* V₁₀Mn in C2/m, monoclinic: DFT (PBEsol) calculated band gap 0.0 eV
* orthorhombic silicon(IV) sulfide, C_{S} defect, 1/24 substitution: r2SCAN+D3(BJ)-ATM net spin moment of the cell 2 μB, largest spin moment on one atom 1.001 μB
* CaMg2P2O8 in P-3: BEEF-vdW (remark: doubtful: it includes the strain energy of another functional's geometry) formation energy -2.8 eV per atom
* chalcopyrite CuAlSe2 in I-42d, Te substituting for Al, 1 in 8: vdW-DF2 (remark: doubtful) net spin moment of the cell 0.332 μB, largest spin moment on one atom 0.064 μB
* InGeS₃, Te_{S} defect in a sheet, Te doping level: 4.17%: hybrid DFT (HSE06) (remark: doubtful) electron affinity 4.3 eV
* ScSbSeTe₂ in C2/m, monoclinic, sheet, 2-layer-thick film: DFT-LDA electron affinity 4.4 eV
* Ta₅Ru in P4/mmm, tetragonal, (110) face, 6.8 Å thin film: DFT (r2SCAN) density of states within about 0.2 eV of the Fermi level 1.214 states/eV per atom
* Ca₅Zn₂Al in Fmmm, orthorhombic, neutral Zn_{Al} defect, periodic cell with 32 atoms: vdW-DF3-opt2 density of states within about 0.4 eV of the Fermi level 0.911 states/eV per atom
* GeTe2, (001) film, about 12 Å thick, with S for the outermost Te: DFT (r2SCAN) ionization potential 5.4 eV
* CaFeOSe in Pnma, orthorhombic, neutral V_{Ca} defect, periodic cell with 32 atoms: DFT (PBEsol) calculated gap between filled and empty levels 0.000 eV
* Hg₂OCl in P-1, triclinic, Ga_{Hg} defect (2-fold site), 1/16 substitution: PET-MAD-S 1.6 (machine-learned potential) substitution energy -2.4 eV
* HfAuCu₄ in F-43m, cubic, Sc_{Hf} defect, 1/4 substitution: AM05 density of states within about 0.4 eV of the Fermi level 0.447 states/eV per atom